Computed values

a-InGaO (In:Ga = 1:2), O atom (bonded to 1 In and 2 Ga; 2.51 Å from the defect) at an O vacancy (charge +2; the missing O was bonded to 1 In and 2 Ga; nearest metals Ga at 1.7 Å, Ga at 2.0 Å, In at 2.5 Å, Ga at 3.0 Å and Ga at 3.0 Å) by HSE06 on r2SCAN geometries (remark: such values missed their lab check; a learned potential made the glass) -> ¹⁷O quadrupolar coupling constant C_Q 4.84 MHz
diamond cubic Si (Fd-3m), S on Si's site next to interstitial N, charge 0, spin 1/2, about Cs symmetry, nucleus: Si with 1 N at 1.77 Å and 3 Si at 2.24 to 2.34 Å, 4.38 Å from the atom with the most spin by DD-PBE0 on HSE06 geometries (remark: the cell is far too small for this state) -> Voronoi spin population of the atom 0.013 electrons
a-In–Ga–Zn–O with cation ratio In:Ga:Zn = 5:1:3, O atom (bonded to 2 In and 1 Zn; 3.55 Å from the defect) at interstitial H (charge -1; as a hydroxyl; nearest metals Zn at 2.6 Å, Zn at 2.6 Å, In at 2.6 Å, In at 2.6 Å and Ga at 2.7 Å) by HSE06 on r2SCAN geometries (remark: such values missed their lab check; a learned potential made the glass; metals trap two of the electrons, and in HSE06 such forms are almost never as stable as charge +1; includes a lasting rearrangement of the glass) -> ¹⁷O quadrupolar coupling constant C_Q 5.79 MHz
heavily zinc-doped SiGe (F-43m, 1.5×10²¹ dopant atoms/cm³ on 6.25% of the silicon sites), ordered alloy, periodic array of neutral dopants, at the undoped r2SCAN lattice, no spin-orbit coupling by r²SCAN (remark: not checked against measurements) -> root-mean-square matrix element for hole scattering by dopants, multiplied by the cell volume, at wavevector transfer 0.80 Å⁻¹ and 0.36 eV from the band edge 170 eV Å³
monoclinic hafnium(IV) oxide, Nb_Hf–La_Hf pair, charge +1, spin 1/2, about C1 symmetry, nucleus: O with 1 O at 2.09 Å and 4 Hf at 2.20 to 2.50 Å, with the most spin by PBEsol on HSE06 geometries -> ¹⁷O isotropic hyperfine coupling constant -52.0 MHz, electron–nuclear dipolar coupling constant T for ¹⁷O (A∥ = A_iso + 2T) -64.5 MHz, e²qQ/h for ¹⁷O -5.76 MHz, Voronoi spin population of the atom 0.409 electrons
a-GaZnO (Ga:Zn = 1:2), Zn atom (with a share of the trapped electrons; neighbours O at 1.93, 2.03 and 2.35 Å; nearest metal Zn at 2.45 Å; 1.66 Å from the defect) at an O vacancy holding one H (charge -1; as H on metal; the missing O was bonded to 1 Ga and 3 Zn; nearest metals Zn at 1.7 Å, Ga at 1.9 Å, Zn at 1.9 Å, Zn at 2.0 Å and Zn at 3.5 Å) by LAK ΔSCF on r2SCAN geometries (remark: not checked against measurements; a learned potential made the glass; it may ionize in a larger cell; metals trap two of the electrons, and in HSE06 such forms are almost never as stable as charge +1; without the cell's charged background, about 0.2 eV higher per unit of positive charge) -> Zn 2p BE shift vs. mean Zn BE of the defect-free film -0.47 eV
hafnium(III) nitride (Fm-3m, No. 225), in shear on (111) along [11-2], other stresses relaxed by r²SCAN (remark: past the first instability in r2SCAN) -> true shear stress at a shear strain of 49% 41.7 GPa
4H-carborundum (P6_3mc, No. 186), Cr_i, 4H polytype, charge +1, 1 unpaired electron by HSE -> on-site force constant of Cr along the softest direction 23.7 eV/Å², on-site force constant of Cr along the intermediate principal axis 33.0 eV/Å², maximum principal value of the onsite force-constant tensor Φii of the chromium atom 33.0 eV/Å²
an O vacancy with added F near the interface of Al2SiO5 on GaN(0001), 1.1 Å into the amorphous Al2SiO5 from interface 2, the N face, (000-1), of GaN against Al2SiO5 by HSE (remark: one site in one model; not checked against measurements) -> detachment energy of fluorine as a free atom, with the charge state staying at +1 6.62 eV, energy released on binding a free F atom with the Fermi level at the bottom of the GaN conduction band 5.24 eV
gas-phase oxidative addition Rh(C2H4)Cp + HF → RhH(C2H4)CpF by ωB97X-D3(BJ) -> Hirshfeld partial charge on the Rh atom of the first reactant 0.31 e, F–H interatomic distance for the bond undergoing reaction in the second reactant 0.93 Å, F-H Mayer BO (reacting bond, reactant 2) 0.97, Hirshfeld charge of the fluorine atom in the second reactant -0.22 e
tantalum disilicide (P6_222, No. 180), N_i, under 1 bar of N2, if no compound forms by r2SCAN+rVV10 on rescaled r2SCAN geometries (remark: not checked against measurements) -> base-10 logarithm of the solid solubility of nitrogen at 100 °C in atoms per matrix atom -27.6, base-10 logarithm of the solid solubility of nitrogen at 400 °C in atoms per matrix atom -17.4, base-10 logarithm of the solid solubility of nitrogen at 800 °C in atoms per matrix atom -12.7
interstitial Mo in densified vitreous SiO2, Fermi level at mid-gap by r²SCAN (remark: not checked against measurements; the glass is a bond-switching model) -> energetically favored charge state 1 e
reaction NH3* + F* → NH2* + HF* on Ru(0001) precovered with 13.8 O per nm², 1.02 nm² cell by harmonic transition-state theory on rev-vdW-DF2 (remark: this method missed its lab check on clean surfaces' barriers; the layer rearranges into a higher form than its reference, and a lower one may exist) -> log10 of the forward rate constant in s⁻¹ at 200 °C, per site at unit coverages 8.9, log10 of the forward rate constant in s⁻¹ at 300 °C, per site at unit coverages 9.5, log10 of the forward rate constant in s⁻¹ at 400 °C, per site at unit coverages 9.9, base-10 logarithm of the per-site reverse rate constant in s⁻¹ at 300 °C and unit coverages 6.0
zirconium(IV) carbide (Fm-3m, No. 225), in tension along [110], other stresses relaxed by r²SCAN (remark: past the first instability in r2SCAN) -> d(Zr–C) of the most stretched bond at tensile strain ε = 30% 2.702 Å, d(Zr–C) of the most stretched bond at tensile strain ε = 32.5% 2.732 Å, d(Zr–C) of the most stretched bond at tensile strain ε = 35% 2.762 Å, d(Zr–C) of the most stretched bond at tensile strain ε = 37.5% 2.787 Å
ordered Hf0.5Zr0.5O2 (Pc, No. 7), N_O–Al_Zr pair, polar orthorhombic phase, Hf and Zr in alternate (001) planes, charge -1, spin 1/2, on the O site with 1 Hf and 2 Zr at a mean 2.11 Å, about C1 symmetry, nucleus: Al with 5 O at 1.92 to 2.06 Å and 1 N at 1.97 Å, part of the defect, 1.97 Å from the atom with the most spin by DD-PBE0 on HSE06 geometries (remark: the isotropic part lacks core polarization) -> ²⁷Al Fermi contact coupling A_iso -35.9 MHz, ²⁷Al anisotropic hyperfine constant b (A∥ = a + 2b) 0.88 MHz
fluorinated wurtzite ZnO(10-10), with 11.9 F per nm², band of the antisymmetric Zn-O stretch of O bonded to four Zn (8 modes per cell), 1.3 nm² cell by r2SCAN+rVV10 (remark: such values missed their lab check in r2SCAN+rVV10) -> lowest harmonic frequency in the band 515 1/cm, max. harmonic freq. in the band 559 1/cm, harmonic infrared absorption frequency for surface-normal polarisation 558 1/cm, harmonic vibrational frequency (E ∥ surface) 516 1/cm
the reaction CHC* → CH* + C* on Sc/Si-terminated ScSi(010) (axes c < a < b) by optB88-vdW//rev-vdW-DF2 (remark: the same calculation in rev-vdW-DF2 missed its lab check) -> ETS − EIS, with the adsorbed reactant as initial state 1.70 eV
Al(CH3)Cl adsorbed on Rh(100) by r2SCAN+rVV10//rev-vdW-DF2 (remark: the same calculation in rev-vdW-DF2 missed its lab check; some starts fell apart, so it may be short-lived) -> E_f (vs. Al(s), CH4(g), HCl(g), H2(g)) -2.99 eV
surface reaction HCOOH_ads → COOH_ads + H_ads on Mo(321) with 3.6 × 10¹⁴ cm⁻² of preadsorbed N(CH3)2, 1.11 nm² cell by rev-vdW-DF2 (remark: this method missed its lab check on clean surfaces' barriers; any barrier to entering the layer is left out) -> ETS relative to the gas-phase reactant -1.30 eV
distorted form of the adsorbate-free c-TaN(100) surface, surface Ta atom (bonded to 5 N, and to N of the adsorbate; 0.6 Å below the adsorbate-free surface's top heavy atom) beside intact adsorbed NMe3, coverage 0.65 per nm² by RPBE ΔSCF on r2SCAN+rVV10 geometries (remark: its lab check passed, but had no case like this; the thin slab distorts; the surface is metastable, as it has a lower form; the slab is probably too thin, so it may be 0.4 eV off) -> ΔBE(Ta 4f7/2) vs. the substrate peak -0.13 eV
amorphous solid Ru48Al12C40, melt-quenched, atoms at rest by LDA + Kubo-Greenwood on PBEsol geometries (remark: the same calculation in r2SCAN missed its lab check on glasses; some light atoms bonded to each other; a learned potential made the glass) -> residual resistivity ρ0 242 micro-ohm cm
an extra Re atom in amorphous W50Si20N30, relaxed from the largest voids, mean over sites by r²SCAN (remark: this method missed its lab check; a learned potential made the glass; an estimate, as the glass settled further at some sites; a lower path may be missing; single hops understate the barrier to diffusion) -> insertion energy at the transition state of the easiest hop, with respect to bulk Re 2.58 eV
shorted metal-ferroelectric-metal structure of Pca2_1 HfO2(111) with Ru(0001) as top and bottom electrodes, 6 cation planes thick, hcp Ru strained to fit the film, abrupt single-domain model, polarization counted from cubic fluorite, with 1/2 O added for each outermost cation at its top interface by PBEsol on r2SCAN+rVV10 geometries (remark: not checked against measurements; such voltages were far off in lab checks, mostly with the wrong sign) -> V_built-in (top-electrode minus bottom-electrode electron barrier, zero electric displacement) 0.38 V
gaseous BiI3, name: bismuth triiodide by binary-encounter-Bethe (BEB) theory on G0W0 levels//ωB97X-D3(BJ) (remark: not checked against measurements) -> peak position of the electron-impact ionization cross section 50 eV